First-principles data

r2SCAN meta-GGA predicts that C_Si–v_Si in diamond cubic silicon (Fd-3m) (charge +1, C3v symmetry, local vibrational mode: the only one, 2-fold degenerate) has a KE(defect C)/KE(mode) of 0.80, a fraction of the mode's kinetic energy on a Si atom 1.91 Å from the defect's C atom (largest fraction among 3 such atoms) of 0.07, a squared amplitude of the normalized mass-weighted eigenvector on a Si atom 1.91 Å from the defect C, 2nd largest of 3 such values of 0.06 and a fraction of the mode's kinetic energy on a Si atom 1.91 Å from the defect's C atom (3rd largest fraction among 3 such atoms) of 0.06.
r2SCAN meta-GGA predicts that As_Si–B_Si in alpha-quartz silicon dioxide (P3221) (charge 0, C1 symmetry, local vibrational mode: the highest of 3, in a phonon gap) (remark: the structure may be metastable in r2SCAN) has a fraction of the mode's kinetic energy on a nearby As atom of 0.05, a mode kinetic energy fraction on O at 1.42 Å from the defect B atom (3rd highest value among 3 such neighbors) of 0.03 and an angle between the c axis and the displacement of the defect B atom of 63 °.
r2SCAN meta-GGA gives C_O–Si_Hf in monoclinic hafnia (charge +4, at a 3-fold site of O, C1 symmetry, local vibrational mode: the 2nd highest of 3, mainly a stretch of O-C) a KE(defect C)/KE(mode) of 0.67 and a squared amplitude of the normalised mass-weighted eigenvector on one O atom at a distance of 1.30 Å from the defect C of 0.30.
r2SCAN meta-GGA gives Cl_C–H_i in 4H-silicon carbide (4H polytype, charge -1, C1 but nearly Cs symmetry, local vibrational mode: the 3rd highest of 3) a KE(defect H)/KE(mode) of 0.94 and an angle between the c axis and the displacement of the defect H atom of 90 °.
r2SCAN meta-GGA predicts that Si_Ga–N_i in wurtzite gallium(III) nitride (charge 0, Cs symmetry, local vibrational mode: the 6th highest of 11) (remark: may lie within the host's longitudinal optical band) has a fractional contribution to the mode's kinetic energy from the larger contributor of 2 nitrogen atoms 1.79 Å from the defect's silicon of 0.35, a KE(defect Si)/KE(mode) of 0.18 and a proportion of the vibrational mode's kinetic energy carried by an N neighbour 1.79 Å away from the Si of the defect (lesser share of 2 such neighbours) of 0.12.
r2SCAN meta-GGA predicts that Hf_Si–Mg_Si in β-silicon nitride (P63/m) (charge -2, C1 but nearly Cs symmetry, local vibrational mode: the 2nd highest of 4, mostly of atoms other than the defect's Mg) has a fractional contribution to the mode's kinetic energy from the larger contributor of 2 nitrogen atoms 1.91 Å from the defect's magnesium of 0.44 and a proportion of the vibrational mode's kinetic energy carried by an N neighbour 1.91 Å away from the Mg of the defect (lesser share of 2 such neighbours) of 0.27.